First-principles data

amorphous Ga-Zn oxide (Ga:Zn = 1:5), Zn atom (bonded to 4 O; 3.24 Å from the defect) at interstitial H (charge -1; as H on metal; nearest metals Zn at 1.6 Å, Zn at 1.7 Å, Zn at 3.2 Å, Zn at 3.2 Å and Zn at 3.2 Å) by r²SCAN (remark: not checked against measurements; a learned potential made the glass; usually not the lowest form at this charge; without the cell's charged background, about 0.2 eV higher per unit of positive charge; with the core hole its sign may differ) -> Zn 1s XPS binding energy shift (initial-state approximation) referenced to the mean of all Zn sites in the defect-free film -0.02 eV, initial-state Zn 1s core-level binding energy shift relative to the same atom in the defect-free structure 0.09 eV
NiAl intermetallic (No. 221), freestanding 0.61-nm-diameter nanowire oriented along the [110] direction, Al$_{5}$Ni$_{5}$ per period, 10 atoms in total by PBEsol on rescaled r²SCAN geometries (remark: functionals differ widely on its moments; its moments gain little, and may vanish with more k-points) -> largest atomic moment, m$_{max}$ 0.00 μ_B